{"formula": "K₂NaGaAs₂", "sg": "#72", "xc": "r2SCAN+rVV10", "E_form [eV per atom]": -0.65}
{"formula": "Ni3Sb", "sg": "Pmmn", "xc": "DFT (r2SCAN)", "E_form [eV per atom]": -0.10, "expt.": "formation enthalpy = -75.3 kJ/mol (δ)"}
{"formula": "NdAg₃Te₃", "sg": "#148", "xc": "DFT (r2SCAN)", "E_form [eV per atom]": -0.69}
{"formula": "Ag₂HgGeTeS₃", "sg": "#8", "xc": "hybrid DFT (HSE06)", "E_form [eV per atom]": -0.27}
{"formula": "Pb3SnO8", "sg": "P3221", "xc": "DFT (r2SCAN)", "E_form [eV per atom]": -0.84}
{"formula": "YHfNi", "sg": "#129", "xc": "r2SCAN+rVV10", "E_form [eV per atom]": -0.30}
{"formula": "BiScO₄", "sg": "#13", "xc": "DFT (r2SCAN)", "E_form [eV per atom]": -2.14}
{"formula": "Y₆WO₁₂", "sg": "#148", "xc": "r2SCAN+rVV10", "E_form [eV per atom]": -3.68, "expt.": "formation enthalpy = -6694 kJ/mol"}
{"formula": "Ca₃BiP", "sg": "#221", "xc": "hybrid DFT (HSE06)", "E_form [eV per atom]": -1.08}
{"formula": "Y2CuAl3", "sg": "Cm", "xc": "DFT (r2SCAN)", "E_form [eV per atom]": -0.50}
{"formula": "FeSi-type RuSi", "sg": "P213", "xc": "r2SCAN+rVV10", "E_form [eV per atom]": -0.66, "expt.": "RuSi (phase not stated): formation enthalpy = -15.9 kcal/mol, or -0.345 eV/atom (298 K)"}
{"formula": "TbNi(SO₄)(OH)₃", "sg": "#62", "xc": "r2SCAN+U", "E_form [eV per atom]": -1.94}
{"formula": "BaCaZr₂O₆", "sg": "#44", "xc": "r2SCAN+rVV10", "E_form [eV per atom]": -3.61}
{"formula": "Cu3ScS3", "sg": "R-3", "xc": "DFT (r2SCAN)", "E_form [eV per atom]": -0.94}
{"formula": "Zr₂TiN", "sg": "#71", "xc": "DFT (r2SCAN)", "E_form [eV per atom]": -1.04}
{"formula": "Fe5GaAl2", "sg": "I4/mmm", "xc": "DFT (r2SCAN)", "E_form [eV per atom]": -0.11}